Computed values

compound, space group, case, method, remark, result, expt.
HgAg2SiSeTe3, "Cm, monoclinic", -, MACE-MPA-0+D3(BJ) (machine-learned potential), -, bulk modulus 42 GPa, -
Rh4HfLa2Ge3, "P-4m2, tetragonal", +2% biaxial strain in the (100) plane, r2SCAN meta-GGA, -, density of states within about 0.2 eV of the Fermi energy 0.504 states/eV per atom; elastic strain energy 8.007 meV/atom; average of the two in-plane principal stresses (tension taken as positive) 3.265 GPa, -
BaAu2HfSe4, I222, -, r2SCAN meta-GGA, -, softest optical mode frequency at q = 0 (negative if unstable) 28.55 1/cm, -
SrN6, "P21/m, monoclinic", -, DFT (PBEsol), -, "Voigt–Reuss–Hill shear modulus 16.13 GPa; aggregate Young's modulus Y (VRH) 43.18 GPa; Hill-averaged Poisson ratio 0.339; speed of sound (longitudinal, polycrystalline) 4.770 km s⁻¹; isotropic aggregate V_S 2.356 km s⁻¹", -
Zr2AlLiO6, "Pmm2, orthorhombic", -, SevenNet-l3i5+D3(BJ) (machine-learned potential), -, atomic volume 12.9 Å^3/atom, -
tribromofluoromethane, "Pnma, orthorhombic", at 6 GPa, rVV10, doubtful, conduction-band effective mass 1.05 m₀, -
Co3Pt2Fe3, R-3m, -, DFT (PBEsol), -, magnetic moment per atom 1.80 Bohr magnetons per atom, -
Cu2O, P42/mnm, -, DFT-LDA, -, density of states within about 0.2 eV of the Fermi energy 0.104 states/eV per atom, -
Co4MgCa, "F-43m, cubic", +0.75% uniaxial strain along [001], PBEsol+DMFT, -, max. long-lived d moment (PM state) 0.704 μB; largest unscreened (instantaneous) d-shell local moment 1.519 μB; quasiparticle mass enhancement 1/Z 2.425, -
alpha-bismuth telluride, -, +2.4% uniaxial strain along [0001], r2SCAN meta-GGA, -, m_h* (harmonic average over directions) 0.256 m₀, unstrained Bi2Te3 (R-3m): hole mass = 0.2 m_e (300 K)
ZnSr2H6, "I4/mmm, tetragonal", -, DFT (PBEsol), -, E_f -0.42 eV atom⁻¹, -
Ta3Ba4NaO12, "Im-3m, cubic", +1.5% shear strain between [110] and [001], r2SCAN meta-GGA, -, elastic strain energy 0.838 meV/atom; shearing stress (τ) 1.261 GPa, -